DFT-PBEsol gives FeMn₃Ge₄ in R3, No. 146 (P = 4 GPa) a magnetic moment of 0.87 μB/atom.